r²SCAN+rVV10 gives the ligand transfer F* + TiCl4 → Cl* + TiFCl3, which hands Cl to a top Hf atom (originally bonded to 5 F and 3 O; already with 1 Cl in place of as many F) on fluorinated monoclinic HfO2(-111), with 18.3 F per nm² (1.31 nm² cell) (remark: this method missed its lab check on barriers; the saddle may be that of another motion; the starting surface has a lower form; the surface is metastable, as it has a lower form) a forward activation barrier starting from the adsorbed reactant of 0.38 eV, a TS energy relative to separated reactants of -0.22 eV and a reverse activation barrier relative to an intermediate of 0.05 eV.

HSE06-D3(BJ)//r²SCAN+rVV10 gives the reaction O-[C4H12NSi]* + MoCl5 → O-MoCl4* + [C4H12NSi]Cl* at a full inhibitor layer of bis(dimethylamino)dimethylsilane (bound by SiMe2(NMe2)2 + H* → SiC4H12N* + C2H7N; 2.0 per nm²) on amorphous TiO2 with 4.1 OH/nm² (slab cell with a surface area of 1.46 nm²) (remark: not checked against measurements; its electronic state is in doubt; one patch of a glass that a learned potential made; the adsorbed precursor is ionized, so this holds only at about one per cell) an E_TS − E_IS, with the adsorbed state as initial state (IS) of 0.82 eV.

r²SCAN+rVV10 gives the reaction O-H* + Hf(MeCp)2Me(OMe) → O-Hf(MeCp)2(OMe)* + CH4 (Hf(MeCp)2Me(OMe) = methoxo(methyl)bis(methylcyclopentadienyl)hafnium) on amorphous MoO3 with an OH density of 4.1 nm⁻², as a model of native Mo oxide (slab cell with a surface area of 1.46 nm²) (remark: this method missed its lab check on barriers; a lower, reacted state exists; an electron probably moves on adsorption; from a constrained structure, not a true saddle; one patch of a glass that a learned potential made) an E_TS − E_IS, with the adsorbed state as initial state (IS) of 0.73 eV.

r²SCAN+rVV10 predicts that the reaction BuSH → C4H9* + S* + H* (in which further bonds part too; BuSH = butanethiol) on clean (110) surface of tungsten (slab cell with a surface area of 1.13 nm²) (remark: this method missed its lab check on barriers; a lower path may exist) has an E_TS − E_IS, with the adsorbed state as initial state (IS) of 0.81 eV and a TS energy relative to separated reactants of -1.35 eV.

HSE06-D3(BJ)//r²SCAN+rVV10 gives the reaction O-SiH2I* + H2O → O-SiH2(OH)* + HI (co-reactant's ligand exchange; following O-H* + SiH2I2 → O-SiH2I* + HI; the grafted Si is bonded to one O of the surface) on amorphous InGaZnO4 with 6.9 OH/nm² (lateral cell area of 1.16 nm²) (remark: r2SCAN+rVV10 missed its lab check on barriers; a higher saddle may lie on the way; a lower path may exist; one patch of a glass that a learned potential made) an energy barrier measured from an intermediate of 0.99 eV, a transition state energy with respect to the isolated reactants of -0.01 eV, an E_a,rev (from an intermediate) of 1.38 eV and a ΔE‡_overall, largest rise from any state to a subsequent one, desorption step included of 1.55 eV.

ωB97M-V//r²SCAN+rVV10 with a CCSD(T) cluster correction predicts that the reaction SiH2(g) + CH3* → CH2(SiH3)* (insertion in a surface bond) at a surface Si atom at a step's edge on 4H-SiC(000-1) with bilayer-height steps and H termination away from the reaction site (with an H-terminated Si neighbour, 2.62 nm² supercell) (remark: not checked against measurements) has a surface reaction barrier from the adsorbed reactant, E_act of 1.11 eV and a reverse activation energy of 3.15 eV.

RPBE//r²SCAN+rVV10 predicts that the reaction N-H* + SiHCl3 → N-SiCl3* + H2 (first ligand exchange) on β-Si3N4(0001) surface with 6.0 NH2/nm² and 6.0 NH/nm² (lateral cell size 1.50 nm²) (remark: r2SCAN+rVV10 missed its lab check on barriers) has an E(TS) − E(adsorbed reactants) of 1.37 eV, an E_TS relative to the separated reactants of 1.79 eV, a transition-state energy relative to the adsorbed products of 2.06 eV and an effective activation barrier E_eff (maximum height of any state above any preceding state, desorption included) of 1.79 eV.

optB88-vdW//r²SCAN+rVV10 predicts that the reaction PhCOOH → C7H5O2* + H* (by O-H scission, opening one of the surface's Si-O bonds; PhCOOH = benzoic acid) on amorphous SiO2 with 4.1 OH/nm² (slab cell with a surface area of 1.45 nm²) (remark: r2SCAN+rVV10 missed its lab check on barriers; one patch of a glass that a learned potential made; the slab has a lower form) has an E_TS − E_IS, with the adsorbed state as initial state (IS) of 1.27 eV and a TS energy relative to separated reactants of -0.36 eV.

RPBE//r²SCAN+rVV10 gives the reaction H* + H* → H2(g) (recombinative desorption) at facing atoms of two dimer rows (Si-H and Ge-H) on H-terminated Si(001)-(2×1) (lateral cell area of 2.36 nm²) (remark: r2SCAN+rVV10 missed its lab check on barriers; the path was followed in a higher electronic state) an energy barrier of 2.11 eV and a barrier for the back reaction of the adsorbed products of 0.26 eV.

ωB97M-V//r²SCAN+rVV10 gives the etch step (*Si)SiH3 + HCl(g) → *SiH + SiH3Cl(g) (HCl breaking the last Si-Si back bond) on Si(111), with one H on each top Si atom (1.15 nm² cell) (remark: r2SCAN+rVV10 missed its lab check on barriers) a forward activation barrier starting from the adsorbed reactant of 1.55 eV, a TS energy relative to separated reactants of 1.40 eV, an E_TS − E_products(ads) of 2.24 eV and a max_(i<j) (E_j − E_i) along the reaction path, including desorption of 1.55 eV.

rev-vdW-DF2//r²SCAN+rVV10 predicts that the reaction H* + H* → H2(g) (recombinative desorption) at the two atoms of one dimer (Si-H and Si-H) on otherwise clean silicon (001) surface with 2×1 periodicity and a single antimony atom immediately below the reaction site (lateral cell area of 2.36 nm²) (remark: r2SCAN+rVV10 missed its lab check on barriers; a lower path may exist) has an energy barrier of 2.44 eV and a barrier for the back reaction of the adsorbed products of 0.66 eV.

HSE06-D3(BJ)//r²SCAN+rVV10 gives the reaction MoO2Cl* + H2 → MoHO2* + HCl on AlN(0001), with NH2 on three in four of the top Al atoms and NH3 on the rest, carrying the product of N-H* + MoO2Cl2 → N-MoO2Cl* + HCl (1.00 nm² cell) (remark: not checked against measurements; the polar slab has an unscreened field; the precursor's own reaction is doubtful; the reference surface relaxed to a lower form) an E_TS − E_IS, with the adsorbed state as initial state (IS) of 1.48 eV, a TS energy relative to separated reactants of 1.37 eV, a reaction energy from the separated reactants to the separated products of 1.70 eV and an overall energy change from isolated reactants to isolated products (with annealing of the surface) of 1.43 eV.

RPBE//r²SCAN+rVV10 gives the reaction SiH3CH3(g) → SiH2CH3* + H* (dissociative adsorption) at the two atoms of one dimer (bare Ge and bare Ge) on 2×1-reconstructed clean Ge(001) surface at −3.0% biaxial in-plane strain (lateral cell area of 2.41 nm²) (remark: r2SCAN+rVV10 missed its lab check on barriers) a surface reaction barrier from the adsorbed reactant, E_act of 0.67 eV, a transition state energy with respect to the isolated reactants of 0.87 eV, a reverse activation energy of 1.60 eV and an overall barrier height, largest energy difference between any state and a later, higher one of 0.87 eV.

r²SCAN+rVV10 gives the etch step *Zr + *OH + HCl(g) → *Zr-Cl + H2O(g) (HCl turning OH into H2O; once the site has reacted with 1 HCl) on bare (-111) surface of monoclinic ZrO2 (A = 1.33 nm² per surface cell) (remark: not checked against measurements) a forward activation barrier starting from the adsorbed reactant of 0.05 eV, a TS energy relative to separated reactants of -0.44 eV and an E_TS − E_products(ads) of 0.52 eV.

r²SCAN+rVV10 gives the reaction Ru(EtCp)2 → C14H17Ru* + H* (dissociative adsorption) on O-precovered Ru(0001) (0.25 ML, hcp hollows, 2×2 overlayer) (lateral cell area of 1.01 nm²) (remark: this method missed its lab check on barriers) a surface reaction barrier from the adsorbed reactant, E_act of 0.98 eV, a transition state energy with respect to the isolated reactants of -0.58 eV, a reverse activation energy of 0.21 eV and an overall barrier height, largest energy difference between any state and a later, higher one of 0.98 eV.

r²SCAN+rVV10 predicts that the reaction Be (adatom) + Ga (top layer) → Be (top layer) + Ga (adatom) (an adatom's exchange into the top layer) on clean (11-20) surface of GaN (lateral cell area of 1.14 nm²) (remark: not checked against measurements) has an energy barrier of 0.75 eV and a reverse activation energy of 2.57 eV.

optB88-vdW//r²SCAN+rVV10 predicts that the reaction C4H12NOSi* + H2O → C4H13NOSi + OH* at a full inhibitor layer of bis(dimethylamino)dimethylsilane (bound by SiMe2(NMe2)2 + H* → SiC4H12N* + C2H7N; 1.8 per nm²) on amorphous Al2O3 with 7.2 OH/nm² (slab cell with a surface area of 1.11 nm²) (remark: r2SCAN+rVV10 missed its lab check on layers' densities and losses; one patch of a glass that a learned potential made; the slab has a lower form) has an E_TS − E_IS, with the adsorbed state as initial state (IS) of 1.18 eV, a TS energy relative to separated reactants of 0.41 eV, an energy change of reaction from isolated reactants to adsorbed products of 0.39 eV, a reaction energy from the separated reactants to the separated products of 1.17 eV and a product desorption energy of 0.78 eV.

rev-vdW-DF2//r²SCAN+rVV10 predicts that the reaction butanal → C4H7O* + H* (by C-H scission, on the surface's metal atoms) on clean TiN(100) surface (slab cell with a surface area of 1.16 nm²) (remark: r2SCAN+rVV10 missed its lab check on barriers) has an E_TS − E_IS, with the adsorbed state as initial state (IS) of 1.04 eV and a TS energy relative to separated reactants of -0.15 eV.

r²SCAN+rVV10 predicts that the reaction CH3* + H* → CH4(g) (recombinative desorption) at two neighbouring top atoms (Ga-CH3 and Ga-H) on otherwise hydrogen-covered GaN (0001) face with a single In atom incorporated at the closest equivalent outermost-layer site not directly bonded to the reaction center (θ_H = 0.75 ML, cell area 1.05 nm²) (remark: this method missed its lab check on barriers) has an energy barrier of 2.55 eV and a barrier for the back reaction of the adsorbed products of 0.51 eV.

optB88-vdW//r²SCAN+rVV10 gives the reaction C2H5O* → C2H4O + H* at a full inhibitor layer of ethanol (bound by EtOH → C2H5O* + ½ H2; 4.2 per nm²) on clean (111) surface of platinum (slab cell with a surface area of 1.67 nm²) (remark: r2SCAN+rVV10 missed its lab check on layers' densities and losses; other bonds change too) an energy barrier of 0.93 eV, an energy of reaction to the adsorbed products of 0.79 eV, a ΔE_rxn (separated products) of 1.61 eV and a product desorption energy of 0.82 eV.

optB88-vdW//r²SCAN+rVV10 gives the reaction MeSO3H → CH3O3S* + H* (by C-H scission; MeSO3H = methanesulfonic acid) on clean (111) surface of copper (slab cell with a surface area of 0.88 nm²) (remark: r2SCAN+rVV10 missed its lab check on barriers) an E_TS − E_IS, with the adsorbed state as initial state (IS) of 1.62 eV and a TS energy relative to separated reactants of 1.03 eV.